VASP (PBEsol) predicts that CuAlO2 grown at 700 °C (anion share 1, Cu share 0) with Mg at a doping level of 10^19.3 cm⁻³ (remark: a lower limit) has a log₁₀ solid solubility (cm⁻³) of 21.50.